Simulation summary

Crystal, Symmetry, System, Theory, Remark, Result
Ta8Co3C, P422, -, r²SCAN, -, volume per atom 15 Å3/atom
Ba1 Ga2 Sn3, P6/mmm, -, GGA-PBEsol, -, ΔHf -0.3 eV atom⁻¹
Ga5 P3 Sb2, I-4m2, -, r²SCAN+D4, -, ΔHf -0.3 eV atom⁻¹
Cu1 Ir1, P4mm, -, r²SCAN, -, mass density 16.33 g/cm³; nearest-neighbor distance averaged over all atoms 2.587 Å; cell parameter a 2.694 Å; c lattice constant 10.75 Å; average distance from the Ir site to its 12 nearest neighbors 2.656 Å
NbRu2In, Fm-3m, -, MACE-MPA-0 (machine-learned potential), -, volume per atom 16 Å3/atom
δ′-Ti2N, I41/amd, -3% biaxial strain parallel to (100), HSE, without LO-TO splitting, maximum zone-center phonon frequency (no LO-TO splitting) 732 1/cm
Ba1 Ir1 Rh1, Imma, -, MACE-MPA-0 (machine-learned potential), -, ΔHf -0.1 eV atom⁻¹
Cd1 Se3 Te1 Zn3, P3m1, "+1.5% uniaxial deformation along [11-20], cell otherwise fixed", Stillinger-Weber (force field), without LO-TO splitting, maximum zone-center phonon frequency (no LO-TO splitting) 318 1/cm
Mg1 S2 Te1 Zn2, Imm2, -1.6% uniaxial deformation along [100], GGA-PBEsol, -, "ΔE vs. the undeformed cell 1.417 meV atom⁻¹; σ (uniaxial, tension positive) -1.196 GPa"
Be1 Cs2 P2 Rb2, R-3m, -, BEEF-vdW, -, volume per atom 40 Å3/atom
Cd1 Hg1 S3 Se1 Zn2, Amm2, +0.75% biaxial strain parallel to (100), GGA-PBEsol, -, volume per atom 23 Å3/atom
Mo1 Ti1 Zr1, I4mm, -, GGA-PBEsol, -, volume per atom 18 Å3/atom